First-principles data

DFT (r2SCAN) gives an isolated [100] wire in vacuum, 0.59 nm in diameter, of ZrSi$_2$ (No. 63) (wire stoichiometry Zr$_2$Si$_4$, 6 atoms in the 1D unit cell) (remark: magnetic here, unlike the bulk, perhaps spuriously) an average bond length change upon relaxation from the ideal cut of -5.4 % and a maximum transverse internuclear separation d$_{max}$ in the wire of 3.9 Å.